DFT results

Ca3Al2P4 [C2/c], Al antisite on the Ca site, 4e site (0, 0.1, 0.25) by r2SCAN with HSE06 band edges → emission width at 300 K (hole capture at charge 0) 0.33 eV
zircon-type CaCrO4, As atom occupying a Cr lattice site by r2SCAN with HSE06 band edges (remark: further charges may be stable) → emission width at 300 K (electron capture at charge 0) 0.60 eV
La3CuSiS7 [P6_3], Cu-site vacancy by r2SCAN with HSE06 band edges (remark: further charges may be stable) → emission width at 300 K (electron capture at charge 0) 0.31 eV
Sr4AlNbO8 [P2_1/c], Sr-site vacancy, 4e site (0.36, 0.72, 0.79) by r2SCAN with HSE06 band edges (remark: further charges may be stable) → emission width at 300 K (electron capture at charge -1) 0.67 eV
β-Ba2TiO4, Cr atom occupying a Ti lattice site by r2SCAN with HSE06 band edges (remark: Its formation energy is below zero at every Fermi level, so either the crystal takes up this defect in bulk, or a competing phase that would limit it isn't listed) → emission width at 300 K (electron capture at charge +1) 0.72 eV
monoclinic Sr2SiO4, Sr-site vacancy, 4e site (0.31, 0.16, 0.08) by r2SCAN with HSE06 band edges (remark: further charges may be stable) → emission width at 300 K (electron capture at charge -1) 0.81 eV
Dy3CuGeSe7 [P6_3], Sb atom occupying a Ge lattice site by r2SCAN with HSE06 band edges → emission width at 300 K (hole capture at charge 0) 0.30 eV
Cd4Se3S [Pmn2_1], Fe atom occupying a Cd lattice site, 2a (0, 0.83, 0.48) by r2SCAN+rVV10 with HSE06 band edges → emission width at 300 K (hole capture at charge 0) 0.26 eV